Computed values

HSE06 hybrid DFT gives Lu<sub>2</sub>CaO<sub>4</sub> in #10 an ε<sub>s</sub> of 16.7.